LAK on r2SCAN geometries run on amorphous InGaZnO4 of low density (4.75 g/cm³), O atom (bonded to 2 In, 1 Ga and 1 Zn; 2.79 Å from the defect) at an O vacancy holding one H (charge +1; as H on metal; the missing O was bonded to 2 In, 1 Ga and 1 Zn; nearest metals Ga at 2.0 Å, In at 2.0 Å, In at 2.5 Å, Zn at 2.8 Å and Zn at 3.5 Å) (remark: such values missed their lab check; a learned potential made the glass; the sign means little, as η is near 1) finished: C_Q (e²qQ/h) of ¹⁷O = 3.22 MHz